Computed values

Within r2SCAN with HSE06 band edges, O vacancy in Li5NbO5 in C2/m (site 4i at 0.16 0 0.82, in the growth that favours it most) (remark: further charges may be stable) is found to have a formation energy (charge +2, Fermi level at VBM) of -6.42 eV, a formation energy (charge +1, Fermi level at VBM) of -2.60 eV and a formation energy (charge 0, Fermi level at VBM) of 1.85 eV.
Within r2SCAN with HSE06 band edges, Zn at the Sc position in spinel magnesium scandium selenide in No. 227 (remark: further charges may be stable) is found to have a zero-phonon line energy E_ZPL for capture of an electron by the defect with charge 0 of 1.64 eV, a structural relaxation energy after a defect of charge 0 captures an electron of 0.48 eV, an avg. phonon energy (e⁻ capture at q = 0) of 24 meV, a lower bound on the HR factor for electron capture at charge 0 of 20.0, a classical energy barrier to non-radiative electron capture by the defect in charge state 0 of 0.71 eV and an E_em (radiative e⁻ capture, initial charge 0) of 1.16 eV.
Within DFT-r2SCAN, Sn_i migration in monoclinic zirconia (neutral) is found to have a migration energy (E_m) parallel to [1 0 1] of 2.17 eV and an activation barrier for 3D migration (upper bound) of 2.43 eV.
Tb on Na's site in K4Na2Si6O15 in C2/c was studied in DFT-HSE06 (remark: further charges may be stable; 4f levels left out), where its (2+/+) charge transition level above the VBM equals 4.98 eV and its (2+/+) charge transition level below the CBM equals 1.00 eV.
Within r2SCAN+rVV10, a random alloy of In0.25Ga0.75Se in P63/mmc is found to have a mixing energy per atom (ΔE_mix) of 10.9 meV/atom, an interaction parameter of mixing Ω_mix of 0.117 eV per shared site, a ρ_calc of 5.14 g/cc and an excess volume relative to Vegard's law of 0.2 %.
Within r2SCAN+rVV10, the (100) In4As3P surface in No. 25 (top layer In2AsP, then In2As2, from the bulk band edges) is found to have a valence band maximum below the vacuum level of 5.1 eV.
Interstitial Sb in SrMg2Sb2 in P-3m1 was studied in r2SCAN+rVV10 with HSE06 band edges (remark: further charges may be stable), where its (3+/2+) charge transition level above the VBM equals 0.23 eV, its (3+/2+) charge transition level below the CBM equals 1.27 eV, its (2+/+) charge transition level above the VBM equals 0.47 eV, its (2+/+) charge transition level below the CBM equals 1.03 eV, its (+/0) charge transition level above the VBM equals 0.87 eV and its (+/0) charge transition level below the CBM equals 0.63 eV.
Within r2SCAN with HSE06 band edges, Ta2Pd3Se8 in Pbam is found to have an n-type doping limit below the CBM of -0.87 eV.
Within DFT-HSE06, C on O's site next to Sr on Hf's site in monoclinic HfO2 in P21/c is found to have an E_b ((C_O–Sr_Hf)^{••} from C_O^{••••} + Sr_Hf′′, positive means attraction) of 2.71 eV, an E_b ((C_O–Sr_Hf)′ from C_O^{•} + Sr_Hf′′, positive means attraction) of 1.20 eV, an E_b ((C_O–Sr_Hf)′′ from C_O^{×} + Sr_Hf′′, positive means attraction) of 0.64 eV, an E_b ((C_O–Sr_Hf)′′′ from C_O′ + Sr_Hf′′, positive means attraction) of -0.47 eV and an E_b ((C_O–Sr_Hf)′′′′ from C_O′′ + Sr_Hf′′, positive means attraction) of -1.73 eV.
A vacancy on the N sublattice in InAl3N4 in No. 8 (site 2a at 0.42 0 0.73) was studied in DFT-HSE06 (remark: further charges may be stable), where its (+/0) charge transition level above the VBM equals 3.46 eV and its (+/0) charge transition level below the CBM equals 0.04 eV.
Within r2SCAN with HSE06 band edges, interstitial O in La2Pd2O5 in P42/m (in the growth that favours it most) (remark: further charges may be stable) is found to have a formation energy for E_F in the middle of the band gap of 1.67 eV.
Within r2SCAN+rVV10, a random alloy of Cd0.75Mn0.25Se in P63mc is found to have a mean nearest-neighbor Cd–Se bond distance of 2.64 Å and a mean nearest-neighbor Mn–Se bond distance of 2.53 Å.
Within DFT-r2SCAN, the (110) surface of AgCd2GaS4 in I-42m (ending in AgGaS2 over S and, on the other side, ending in S over 2 Cd) is found to have a γ_avg of 0.47 J/m2 and an average isotropic surface stress (positive = tensile) of 0.3 N/m.
Within DFT-HSE06, a configurationally random alloy of Cu2HgSiSe1.5S2.5 in No. 31 is found to have a calculated E_g of 1.4 eV.
Within r2SCAN+rVV10 with HSE06 band edges, N at the O position in Sn2O3 (tin sesquioxide) in No. 148 (in the growth that favours it most) is found to have a formation energy (charge +1, Fermi level at VBM) of 2.07 eV, a formation energy (charge 0, Fermi level at VBM) of 2.11 eV and a formation energy (charge -1, Fermi level at VBM) of 3.03 eV.
the (001) Ba3SrMo4O16 surface in No. 1 (top layer Ba, then O, from the bulk band edges) was studied in DFT-HSE06, where its valence band maximum below the vacuum level equals 6.6 eV.
Tb at the Mg position in B1 magnesium selenide (in the growth that favours it most) was studied in r2SCAN with HSE06 band edges (remark: further charges may be stable), where its formation energy for E_F in the middle of the band gap equals -0.67 eV.
Within r2SCAN+rVV10, TaNb3S8 in No. 166 is found to have a layer height h from lowest to highest nucleus of 3.06 Å, a strain ε of the layer when freed from the bulk of 0.2 %, a bulk interlayer spacing of 6.09 Å and a nearest atom-pair distance across the interlayer gap of 3.60 Å.
Within CCSD(T) embedded in RPA+, Cu_i migration in zinc-blende boron nitride (+1 charge state) (remark: this method missed its lab check) is found to have an energy barrier for migration in three dimensions of 0.42 eV.
A configurationally random alloy of Si0.119Sn0.881O2 in No. 136 was studied in DFT-r2SCAN, where its ΔH_f equals -1.9 eV atom⁻¹.
The Zn self-interstitial in Zn4B6O13 in No. 217 was studied in r2SCAN with HSE06 band edges (remark: further charges may be stable), where its ZPL energy for hole capture by the +1 charge state equals 3.16 eV, its reorganisation energy λ for hole capture by a centre of charge +1 equals 1.20 eV, its avg. phonon energy (h⁺ capture at q = +1) equals 59 meV, its lower limit of the Huang-Rhys parameter for hole capture at q = +1 equals 20.4, its classical barrier ΔE_b for non-radiative hole capture in the +1 charge state equals 0.81 eV and its emission maximum assuming radiative hole capture by a center of charge +1 equals 1.96 eV.
Within DFT-HSE06, a (010)-oriented surface of LiHSO4 (lithium hydrogen sulfate) in No. 14 (top layer Li (out of LiO), then O (out of LiO) and O, from the bulk band edges) is found to have a valence band maximum below the vacuum level of 8.8 eV.
As on S's site in Ca2P2S6 in P21/c (site 4e at 0.27 0.69 0.95) was studied in r2SCAN with HSE06 band edges, where its number of singly occupied orbitals in the +3 charge state equals 0.00, its number of singly occupied orbitals in the +2 charge state equals 1, its number of singly occupied orbitals in the +1 charge state equals 0.00, its number of singly occupied orbitals in the 0 charge state equals 1 and its number of singly occupied orbitals in the -1 charge state equals 0.00.
Rh at the Zn position in ZnInGaO4 (indium gallium zinc oxide) in No. 160 was studied in DFT-HSE06 (remark: further charges may be stable), where its emission linewidth at 300 K for electron capture by the +2 charge state equals 0.71 eV.